Simulation summary

formula  space group  system  theory  remark  result
tetragonal Ba₂Au₆SiGe  P4mm  P = 4 GPa  DFT-PBEsol  doubtful: the k-mesh, or the interpolation on it, may be too coarse  electronic density of states near the Fermi level (within about 0.2 eV) 0.416 states/eV per atom
monoclinic Co₂Cu₃Ni₃  Pm  -  r2SCAN+rVV10  doubtful: it includes the strain energy of another functional's geometry  enthalpy of formation 0.1 eV/atom
trigonal PtSSe  P3m1  P = 6 GPa  r2SCAN+D3(BJ)  -  electronic density of states near the Fermi level (within about 0.4 eV) 0.232 states/eV per atom
monoclinic HfV₂C₂  C2  -  PET-OMAD-S (machine-learned potential)  -  K0 192 GPa